First-principles data

[r2SCAN+rVV10] C15H14N2O4 [#15]: average net Bader charge per C atom = 0.42 e, average net Bader charge per H atom = 0.08 e, average net Bader charge per O atom = -1.19 e, average net Bader charge per N atom = -1.29 e
[r2SCAN+U] Tl3SnV2F9 [#164]: average net Bader charge per Tl atom = 0.86 e, average net Bader charge per Sn atom = 1.68 e, average net Bader charge per V atom = 1.62 e, average net Bader charge per F atom = -0.83 e
[r²SCAN] Mg3Ag2Zn [#65]: average net Bader charge per Mg atom = 1.55 e, average net Bader charge per Ag atom = -1.63 e, average net Bader charge per Zn atom = -1.39 e
[r²SCAN] Mg3In2Sn [#123]: average net Bader charge per Mg atom = 1.44 e, average net Bader charge per In atom = -1.45 e, average net Bader charge per Sn atom = -1.41 e
[r²SCAN] Y2CoAl8 [#123]: average net Bader charge per Y atom = 1.28 e, average net Bader charge per Co atom = -3.82 e, average net Bader charge per Al atom = 0.16 e
[r²SCAN] Ag3Zn4In [#51]: average net Bader charge per Ag atom = -0.27 e, average net Bader charge per Zn atom = 0.16 e, average net Bader charge per In atom = 0.16 e
[r2SCAN+rVV10] Sr3IBr5 [#65]: average net Bader charge per Sr atom = 1.60 e, average net Bader charge per I atom = -0.77 e, average net Bader charge per Br atom = -0.81 e
[r²SCAN] Ca4Au5Ge2 [P2/m]: average net Bader charge per Ca atom = 1.43 e, average net Bader charge per Au atom = -0.87 e, average net Bader charge per Ge atom = -0.68 e
[r²SCAN] Ni2AlSi [P63/mmc]: average net Bader charge per Ni atom = -1.17 e, average net Bader charge per Al atom = 2.05 e, average net Bader charge per Si atom = 0.28 e
[r²SCAN] Ca2CeHfAs4 [#10]: average net Bader charge per Ca atom = 1.43 e, average net Bader charge per Ce atom = 1.65 e, average net Bader charge per Hf atom = 1.90 e, average net Bader charge per As atom = -1.60 e
[r2SCAN+U] LiCr3O8 [#12]: average net Bader charge per Li atom = 0.92 e, average net Bader charge per Cr atom = 2.13 e, average net Bader charge per O atom = -0.92 e
[r²SCAN] Ba2Au2Zn15 [#166]: average net Bader charge per Ba atom = 1.14 e, average net Bader charge per Au atom = -0.76 e, average net Bader charge per Zn atom = -0.05 e
[r2SCAN+rVV10] BaSrRhIn [R3m]: average net Bader charge per Ba atom = 0.92 e, average net Bader charge per Sr atom = 0.92 e, average net Bader charge per Rh atom = -1.48 e, average net Bader charge per In atom = -0.37 e
[r2SCAN+rVV10] S4At2O15 [#1]: average net Bader charge per S atom = 3.98 e, average net Bader charge per At atom = 1.91 e, average net Bader charge per O atom = -1.32 e
[r2SCAN+rVV10] Li2SrPbCl6 [#146]: average net Bader charge per Li atom = 0.91 e, average net Bader charge per Sr atom = 1.65 e, average net Bader charge per Pb atom = 1.35 e, average net Bader charge per Cl atom = -0.80 e
[r2SCAN+rVV10] SrCa5Po6 [#12]: average net Bader charge per Sr atom = 1.44 e, average net Bader charge per Ca atom = 1.46 e, average net Bader charge per Po atom = -1.46 e
[r²SCAN] BaSr2Al4 [Immm]: average net Bader charge per Ba atom = 1.20 e, average net Bader charge per Sr atom = 1.31 e, average net Bader charge per Al atom = -0.95 e
[r2SCAN+rVV10] Sc6SnBi2Te3 [#12]: average net Bader charge per Sc atom = 1.54 e, average net Bader charge per Sn atom = -1.82 e, average net Bader charge per Bi atom = -1.59 e, average net Bader charge per Te atom = -1.41 e
[r2SCAN+rVV10] Li2In2Te3S [#5]: average net Bader charge per Li atom = 0.88 e, average net Bader charge per In atom = 0.97 e, average net Bader charge per Te atom = -0.84 e, average net Bader charge per S atom = -1.17 e
[r²SCAN] Ba2NiRh2 [#71]: average net Bader charge per Ba atom = 1.08 e, average net Bader charge per Ni atom = -0.37 e, average net Bader charge per Rh atom = -0.90 e
[r2SCAN+rVV10] C20H20Cl2CoN4O10 [#2]: average net Bader charge per N atom = -1.33 e, average net Bader charge per H atom = 0.20 e, average net Bader charge per Co atom = 1.42 e, average net Bader charge per C atom = 0.21 e, average net Bader charge per O atom = -1.09 e, average net Bader charge per Cl atom = 3.31 e
[r2SCAN+rVV10] UTe2I2 [#12]: average net Bader charge per U atom = 1.82 e, average net Bader charge per Te atom = -0.36 e, average net Bader charge per I atom = -0.55 e
[r²SCAN] Mn2TiGa [#123]: average net Bader charge per Mn atom = -0.26 e, average net Bader charge per Ti atom = 1.11 e, average net Bader charge per Ga atom = -0.58 e
[r²SCAN] Au2InBi [Pm]: average net Bader charge per Au atom = -0.65 e, average net Bader charge per In atom = 0.69 e, average net Bader charge per Bi atom = 0.60 e